Calculated properties

r2SCAN molecular dynamics run on bare monoclinic HfO2(-111), one impact of a neutral 25 eV Kr atom, incident along the normal, on a line that passes 0.80 Å from O 1.2 Å below the top and 1.59 Å from Hf 1.2 Å below the top, slab at 0 K, depths below the host's highest atom, negative above it (remark: one trajectory, not a mean) finished: kinetic energy of the slab (at 322.3 fs) = 7.50 eV